crystal & case & method & remark & mean size of the quadrupole coupling C_Q of ⁷¹Ga (over all) [MHz] & mean size of the quadrupole coupling C_Q of ⁷¹Ga (over the 22 bonded to 4 O) [MHz] & mean size of the quadrupole coupling C_Q of ⁷¹Ga (over the 14 bonded to 5 O) [MHz] \\
\hline
amorphous In-Ga-Zn oxide (In:Ga:Zn = 2:3:1) & 36 Ga atoms, defect-free, quenched sample 3 & r²SCAN & such values missed their lab check; a learned potential made the glass & 15.0 & 16.1 & 13.1 \\